Simulation summary

[rev-vdW-DF2] CH₂CH on Al/Ru-terminated RuAl(110) (remark: some starts fell apart, so it may be short-lived): d_min(C–Ru), adsorbate C to surface Ru = 2.08 Å, d_min(C–Al), adsorbate C to surface Al = 2.23 Å, longest C–H bond in the adsorbed species = 1.12 Å, C–C bond distance in the adsorbate = 1.44 Å
[vdW-DF2] CF2 adsorbed on bare Ru(10-10), coverage 1.09 per nm², intact (remark: at best metastable, as a reacted form is lower in r2SCAN+rVV10): d_min(C_ads-Ru_surf) = 2.10 Å